{"compound": "IrSr3", "space_group": "P6322, No. 182", "method": "HSE06 hybrid DFT", "C33 [GPa]": 42.64, "C44 [GPa]": 14.33, "ν_VRH": 0.254, "polycrystalline longitudinal elastic wave velocity vl [km s⁻¹]": 2.911, "shear sound speed (polycrystalline) [km s⁻¹]": 1.672, "Debye temperature derived from elastic moduli [K]": 160.8}
{"compound": "AuRbC2", "space_group": "P4/mmm, No. 123", "method": "DFT (PBEsol)", "C33 [GPa]": 403.3, "C44 [GPa]": 1.11, "ν_VRH": 0.292}
{"compound": "Cd4S2SeTe", "space_group": "P3m1, No. 156", "method": "r2SCAN meta-GGA", "C33 [GPa]": 83.77, "C44 [GPa]": 12.78, "ν_VRH": 0.366, "polycrystalline longitudinal elastic wave velocity vl [km s⁻¹]": 3.714, "shear sound speed (polycrystalline) [km s⁻¹]": 1.707, "Debye temperature derived from elastic moduli [K]": 187.7}
{"compound": "TiGeO4", "space_group": "I-4, No. 82", "method": "vdW-DF2", "C33 [GPa]": 39.01, "C44 [GPa]": 5.67, "ν_VRH": 0.152, "polycrystalline longitudinal elastic wave velocity vl [km s⁻¹]": 3.138, "shear sound speed (polycrystalline) [km s⁻¹]": 2.010, "Debye temperature derived from elastic moduli [K]": 238.8}